DFT results

v2-sregTM run on Ti2Pd7 [#12] finished: average DOS within approximately ±0.2 eV of the Fermi level = 0.707 states/eV per atom